Simulation summary

Q: What does rVV10 give for Nb3PtS8 (P-3m1)?
A: The elastic constant C33 is 46.98 GPa, the elastic constant C44 is 13.43 GPa, the highest zone-centre vibration of the computed cell is 339.8 cm⁻¹ and the Poisson's ratio (Hill average) is 0.285.

Task: estimate the PBEsol result for Br6 Tl2 W1 (I4/m, No. 87).
Answer: elastic constant C33 24.73 GPa, elastic constant C44 4.51 GPa, Poisson's ratio (Hill average) 0.377, longitudinal speed of sound in a polycrystal 1.969 km/s, transverse speed of sound in a polycrystal 0.875 km/s and elastic Debye temperature 95.63 K

Task: estimate the r2SCAN result for Ba6 Ga1 Ge1 In4 Mg6 (P-62m, No. 189) (remark: doubtful: it relaxed to a cell whose proportions differ from the given one's by over 8%).
Answer: elastic constant C33 44.34 GPa, elastic constant C44 26.55 GPa, highest zone-centre vibration of the computed cell 189.5 cm⁻¹, energy of mixing from Ba3Mg3In2Ga and Ba3Mg3In2Ge in the P-62m structure -1.368 meV/atom, Poisson's ratio (Hill average) 0.297 and longitudinal speed of sound in a polycrystal 3.218 km/s

Q: What does rVV10 give for AgSb2Te4 (R-3m)?
A: The elastic constant C33 is 52.07 GPa, the elastic constant C44 is 14.19 GPa and the Poisson's ratio (Hill average) is 0.359.

Q: What does PBEsol give for C1 Hf6 O2 (P-31m, No. 162)?
A: The elastic constant C33 is 311.7 GPa, the elastic constant C44 is 76.72 GPa, the Poisson's ratio (Hill average) is 0.298, the longitudinal speed of sound in a polycrystal is 4.673 km/s, the transverse speed of sound in a polycrystal is 2.506 km/s and the elastic Debye temperature is 336.1 K.

Q: What does PBEsol give for Hf4C2SbAs (P-6m2)?
A: The elastic constant C33 is 296.2 GPa, the elastic constant C44 is 132.7 GPa, the Poisson's ratio (Hill average) is 0.280, the longitudinal speed of sound in a polycrystal is 4.837 km/s, the transverse speed of sound in a polycrystal is 2.674 km/s and the elastic Debye temperature is 350.8 K.

Task: estimate the r2SCAN result for Ba2 Cu3 O2 Se2 (I4/mmm, No. 139).
Answer: elastic constant C33 88.48 GPa, elastic constant C44 34.42 GPa, Poisson's ratio (Hill average) 0.271, longitudinal speed of sound in a polycrystal 4.249 km/s, transverse speed of sound in a polycrystal 2.382 km/s and elastic Debye temperature 298.5 K

Task: estimate the PBEsol result for Au1 Bi1 In1 Ni3 (P3m1, No. 156).
Answer: elastic constant C33 217.9 GPa, elastic constant C44 22.53 GPa, Poisson's ratio (Hill average) 0.398, longitudinal speed of sound in a polycrystal 3.797 km/s, transverse speed of sound in a polycrystal 1.565 km/s and elastic Debye temperature 212.5 K

Q: What does r2SCAN give for Al8 Pt6 Si1 (R-3, No. 148)?
A: The elastic constant C33 is 314.6 GPa, the elastic constant C44 is 96.69 GPa, the Poisson's ratio (Hill average) is 0.282, the longitudinal speed of sound in a polycrystal is 5.414 km/s, the transverse speed of sound in a polycrystal is 2.983 km/s and the elastic Debye temperature is 394.4 K.

Task: estimate the PBEsol result for C2 P1 Si1 Zr4 (P-6m2, No. 187).
Answer: elastic constant C33 309.9 GPa, elastic constant C44 139.6 GPa, Poisson's ratio (Hill average) 0.234, longitudinal speed of sound in a polycrystal 7.306 km/s, transverse speed of sound in a polycrystal 4.303 km/s and elastic Debye temperature 568.3 K

Task: estimate the PBEsol result for Co2 Ni3 Si10 (I4/mmm, No. 139).
Answer: elastic constant C33 246.1 GPa, elastic constant C44 110.2 GPa and Poisson's ratio (Hill average) 0.304

Task: estimate the rev-vdW-DF2 result for W4Se5Te3 (P3m1).
Answer: elastic constant C33 49.78 GPa, elastic constant C44 17.75 GPa and Poisson's ratio (Hill average) 0.195

Q: What does r2SCAN give for Ni1 Si2 Y6 (P-62m, No. 189)?
A: The elastic constant C33 is 86.51 GPa, the elastic constant C44 is 44.07 GPa, the Poisson's ratio (Hill average) is 0.324, the longitudinal speed of sound in a polycrystal is 4.527 km/s, the transverse speed of sound in a polycrystal is 2.308 km/s and the elastic Debye temperature is 264.1 K.

Task: estimate the PBEsol result for Be1 Si1 Te4 Tl2 (I-42m, No. 121).
Answer: elastic constant C33 75.64 GPa, elastic constant C44 18.22 GPa, Poisson's ratio (Hill average) 0.271, longitudinal speed of sound in a polycrystal 2.716 km/s, transverse speed of sound in a polycrystal 1.524 km/s and elastic Debye temperature 166.0 K

Q: What does PBEsol give for Al3 Pd2 Pt1 Zr3 (P-62m, No. 189)?
A: The elastic constant C33 is 171.0 GPa, the elastic constant C44 is 75.36 GPa, the Poisson's ratio (Hill average) is 0.378, the longitudinal speed of sound in a polycrystal is 5.048 km/s, the transverse speed of sound in a polycrystal is 2.239 km/s and the elastic Debye temperature is 290.2 K.

Q: What does PBEsol give for BeZnGe2As4 (I-4)?
A: The elastic constant C33 is 117.0 GPa, the elastic constant C44 is 58.07 GPa, the Poisson's ratio (Hill average) is 0.236, the longitudinal speed of sound in a polycrystal is 5.094 km/s, the transverse speed of sound in a polycrystal is 2.993 km/s and the elastic Debye temperature is 358.0 K.

Q: What does PBEsol give for Au1 Cu4 (I4/mmm, No. 139)?
A: The elastic constant C33 is 167.2 GPa, the elastic constant C44 is 84.83 GPa, the Poisson's ratio (Hill average) is 0.391, the longitudinal speed of sound in a polycrystal is 4.283 km/s, the transverse speed of sound in a polycrystal is 1.816 km/s and the elastic Debye temperature is 262.9 K.

Q: What does r2SCAN give for Ag3 Al3 Cu1 (R3, No. 146)?
A: The elastic constant C33 is 184.8 GPa, the elastic constant C44 is 29.75 GPa, the energy of mixing from Ag4Al3 and Cu4Al3 in the R3 structure is 21.38 meV/atom, the Poisson's ratio (Hill average) is 0.360, the longitudinal speed of sound in a polycrystal is 4.621 km/s and the transverse speed of sound in a polycrystal is 2.161 km/s.

Q: What does PBEsol give for Sc2TiNbGe2 (P-4m2)?
A: The elastic constant C33 is 235.6 GPa, the elastic constant C44 is 65.34 GPa and the Poisson's ratio (Hill average) is 0.322.

Q: What does PBEsol give for ordered MgS0.2Se0.8 (I-4, No. 82)?
A: The elastic constant C33 is 61.33 GPa, the elastic constant C44 is 23.35 GPa, the highest zone-centre vibration of the computed cell is 322.4 cm⁻¹, the Poisson's ratio (Hill average) is 0.358, the longitudinal speed of sound in a polycrystal is 4.801 km/s and the transverse speed of sound in a polycrystal is 2.256 km/s.

Task: estimate the PBEsol result for Li2 Mg1 S4 Si1 (I-42m, No. 121).
Answer: elastic constant C33 53.65 GPa, elastic constant C44 22.21 GPa, Poisson's ratio (Hill average) 0.322, longitudinal speed of sound in a polycrystal 5.875 km/s, transverse speed of sound in a polycrystal 3.011 km/s and elastic Debye temperature 371.7 K

Q: What does PBEsol give for Co1 Ru1 Sc4 (I422, No. 97)?
A: The elastic constant C33 is 169.4 GPa, the elastic constant C44 is 9.89 GPa, the Poisson's ratio (Hill average) is 0.387, the longitudinal speed of sound in a polycrystal is 5.071 km/s, the transverse speed of sound in a polycrystal is 2.180 km/s and the elastic Debye temperature is 276.9 K.

Q: What does HSE06 give for Ga3 V1 Zn3 (R-3m, No. 166)?
A: The elastic constant C33 is 171.3 GPa, the elastic constant C44 is 43.74 GPa, the Poisson's ratio (Hill average) is 0.249, the longitudinal speed of sound in a polycrystal is 5.130 km/s, the transverse speed of sound in a polycrystal is 2.968 km/s and the elastic Debye temperature is 390.3 K.

Task: estimate the PBEsol result for Sr2Au2Sb (P4/mbm).
Answer: elastic constant C33 83.21 GPa, elastic constant C44 23.99 GPa, highest zone-centre vibration of the computed cell 155.0 cm⁻¹, Poisson's ratio (Hill average) 0.321, longitudinal speed of sound in a polycrystal 3.085 km/s and transverse speed of sound in a polycrystal 1.583 km/s